Calculated properties

When CsRbBrI (I4/mmm) is calculated with revPBE, the energy of formation is -1.62 eV/atom.

We ran DFT (LDA) on a sheet of alpha-TiNI (Pmmn) (1 layer) (remark: doubtful: it includes the strain energy of another functional's geometry) and found that its energy of formation is -1.52 eV/atom.

We ran DFT (PBE) on zircon ErVO4 and found that its energy of formation is -2.87 eV/atom.

When MnFe2Si (Fm-3m) is calculated with DFT (PBEsol), the energy of formation is -0.39 eV/atom.

We ran revPBE on RhSb2Se8 (P-1) (remark: doubtful: it includes the strain energy of another functional's geometry) and found that its energy of formation is -0.03 eV/atom.

When Sn3Si5 (P-43m) is calculated with PET-OMat-S (machine-learned potential), the energy of formation is 0.15 eV/atom.

When SrScSi4 (I-4m2) is calculated with DFT (PBEsol), the energy of formation is -0.38 eV/atom.

We ran DFT (PBEsol) on Hf2SiGeO8 (Cmmm) and found that its energy of formation is -2.86 eV/atom.

We ran MACE-MPA-0 (machine-learned potential) on Ge3Si11C2 (Cm) and found that its energy of formation is 0.20 eV/atom.

When a 2D slab of TaWSe4 (C2/m) (1 layer) is calculated with PET-MAD-S 1.6 (machine-learned potential) (remark: doubtful: it includes the strain energy of another functional's geometry), the energy of formation is -0.76 eV/atom.

When La4HfTi3O14 (R-3m) is calculated with DFT (r2SCAN) (remark: doubtful: it includes the strain energy of another functional's geometry), the energy of formation is -3.72 eV/atom.

When AgAuAs2O6 (C2/c) is calculated with PBE+D3 (remark: doubtful: it includes the strain energy of another functional's geometry), the energy of formation is -0.72 eV/atom.

When AlIn2Ga3N6 (C2/m) is calculated with r2SCAN+D3(BJ), the energy of formation is -0.28 eV/atom.

We ran SevenNet-0 (machine-learned potential) on Cs2NiPd2Se4 (Fmmm) and found that its energy of formation is -0.73 eV/atom.

When NiSi2 (P-3m1) is calculated with DFT (PBEsol), the energy of formation is -0.23 eV/atom. Measurements on NiSi2 (Fm-3m) find a formation enthalpy of -92.9 kJ/mol (298 K).

When a sheet of WMoTe4 (Cm) (1 layer) is calculated with MACE-MPA-0 (machine-learned potential) (remark: doubtful: it includes the strain energy of another functional's geometry), the energy of formation is -0.20 eV/atom.

We ran DFT (LDA) on rock salt HfC (Fm-3m) and found that its energy of formation is -1.03 eV/atom. Experiment gives HfC (Fm-3m) a formation enthalpy of -55 kcal/mol (cubic face-centered).

When spinel MgRh2O4 is calculated with SevenNet-0 (machine-learned potential), the energy of formation is -1.29 eV/atom.

We ran PBE+D3 on AlIn2P2As (Cm) and found that its energy of formation is -0.35 eV/atom.

We ran WC on polar orthorhombic ZrO2 (remark: doubtful: it includes the strain energy of another functional's geometry) and found that its energy of formation is -3.54 eV/atom. Measurements on ZrO2 (monoclinic, P21/c) find a formation enthalpy of -1101 kJ/mol.

When a 2D slab of HfTaS2Te2 (P2/m) (1 layer) is calculated with PET-MAD-S 1.6 (machine-learned potential) (remark: doubtful: it includes the strain energy of another functional's geometry), the energy of formation is -1.03 eV/atom.

When a 2D slab of In2SeS (Cm) (1 layer) is calculated with PBE+D3(BJ), the energy of formation is -0.48 eV/atom.

We ran DFT (PBE) on Rb5H4Cl (I4/mmm) and found that its energy of formation is -0.46 eV/atom.

When TiSn2S3Se3 (R3) is calculated with DFT (LDA) (remark: doubtful: it includes the strain energy of another functional's geometry), the energy of formation is -0.64 eV/atom.

We ran DFT (r2SCAN) on Ga4P3N (P3m1) (remark: doubtful: it includes the strain energy of another functional's geometry) and found that its energy of formation is -0.35 eV/atom.

When Ga2AlN2P (Cm) is calculated with DFT (r2SCAN), the energy of formation is -0.57 eV/atom.

When CoNiGeSi (Pmn2_1) is calculated with SevenNet-0 (machine-learned potential), the energy of formation is -0.42 eV/atom.

We ran PBE+D3(BJ) on Mo2TeS3 (Cm) and found that its energy of formation is -0.82 eV/atom.

When a 2D slab of AlIn7Ga4Te2Se10 is calculated with DFT (PBE) (remark: doubtful: it includes the strain energy of another functional's geometry), the energy of formation is -0.50 eV/atom.

When wolframite InTaO4 (P2/c) is calculated with RPBE (remark: doubtful: it includes the strain energy of another functional's geometry), the energy of formation is -2.20 eV/atom.

When Sc4InN5 (I4/mmm) is calculated with DFT (r2SCAN), the energy of formation is -1.74 eV/atom.

When Te4S5 (P1) is calculated with DFT (PBEsol), the energy of formation is 0.03 eV/atom.